TaPd2Cu (space group Pmmn, no. 59), (0 0 1) face / PET-MAD, on structures that it relaxed and DFT didn't (remark: on (001), O next to Ta, H to Pd and Ta) / MLIP activation barrier Ea for dissociation of adsorbed H2O at MLIP-optimized geometries: 0.66 eV / H2O dissociation TS energy from a machine-learning potential on structures it optimized: -0.01 eV / MLIP energy of adjacent coadsorbed H2O fragments (MLIP-relaxed structures): -0.91 eV
D022 TaAl3, (1 1 2) face / PET-MAD, on structures that it relaxed and DFT didn't (remark: on (112), next to Ta) / MLIP activation barrier Ea for dissociation of adsorbed H2O at MLIP-optimized geometries: 0.73 eV / H2O dissociation TS energy from a machine-learning potential on structures it optimized: -0.14 eV
LuWO4 (space group P2/c, no. 13), (0 1 0) face / PET-MAD, on structures that it relaxed and DFT didn't (remark: on (010), O next to Lu, H to O) / MLIP activation barrier Ea for dissociation of adsorbed H2O at MLIP-optimized geometries: 0.63 eV / H2O dissociation TS energy from a machine-learning potential on structures it optimized: -0.38 eV
TiIn (space group P4/mmm, no. 123), (1 0 1) face / PET-MAD, on structures that it relaxed and DFT didn't (remark: on (101), O next to Ti, H to In and Ti) / MLIP activation barrier Ea for dissociation of adsorbed H2O at MLIP-optimized geometries: 0.62 eV / H2O dissociation TS energy from a machine-learning potential on structures it optimized: -0.192 eV